Simulation summary

crystal, space group, method, Sc 3d electron count per atom (filled states), occupied Sc 3d band center relative to the Fermi level [eV], Au 5d electron count per atom (filled states), occupied Au 5d band center relative to the Fermi level [eV], Ge 4s electron count per atom (filled states), occupied Ge 4s band center relative to the Fermi level [eV]
ScAuGe, P-6m2, DFT-r2SCAN, 1.9, -3.00, 9.5, -6.17, 1.5, -9.83